[r2SCAN+rVV10] polar Pca2₁ phase of HfO₂ with 12.5 cat.% Lu and 12.5 cat.% Nb, mechanically free, single SQS configuration Hf₂₄Lu₄Nb₄O₆₄, uniform polarization flip, spacer layers turn polar and polar layers turn into spacers: mean anion displacement relative to the cations = 0.573 Å, Z* of an anion averaged over its travel = -1.96 e